Simulation summary

1. CdMgSi₂Sb₂As₂ (space group C2): r2SCAN+rVV10 (remark: doubtful: it includes the strain energy of another functional's geometry) formation energy -0.13 eV per atom
2. Pd₄Ti (space group I4/m): PET-MAD-S 1.6 (machine-learned potential) formation energy -0.53 eV per atom
3. HgAlSc₂ (space group Fm-3m): MS2 formation energy -0.48 eV per atom
4. YMg₆Sc (space group P4/mmm): DFT (PBEsol) formation energy -0.05 eV per atom
5. ZnN (space group F-43m): DFT (LDA) formation energy 0.33 eV per atom
6. Ta₇Ti (space group P4/mmm): hybrid DFT (HSE06) formation energy 0.04 eV per atom
7. Ag₂CsCl₃ (space group Immm): SevenNet-0+D3(BJ) (machine-learned potential) formation energy -1.09 eV per atom
8. Sn₄Ge₃Pb₃ (space group R3m): PBEsol+SOC (remark: doubtful: it includes the strain energy of another functional's geometry) formation energy 0.17 eV per atom
9. PtPdS₂ (space group I4₁22): DFT (r2SCAN) formation energy -0.51 eV per atom
10. Al₂InNAs₂ (space group P3m1): DFT (PBEsol) formation energy -0.31 eV per atom
11. Cd₈S₃SeTe₄ (space group P3m1): PET-OMat-S (machine-learned potential) formation energy -0.51 eV per atom
12. AlGaZnS₄ (space group I-4): DFT (r2SCAN) formation energy -1.07 eV per atom
13. Zn₃Pt₃Zr₂Hf (space group Amm2): rSCAN (remark: doubtful: it includes the strain energy of another functional's geometry) formation energy -0.90 eV per atom
14. half-Heusler NiZrGe: DFT (r2SCAN) formation energy -0.86 eV per atom
15. Sn₂GeSe₆ (space group R-3): vdW-DF2 formation energy -0.16 eV per atom
16. AlGaSb₂ (space group P2/m): DFT (r2SCAN) formation energy -0.11 eV per atom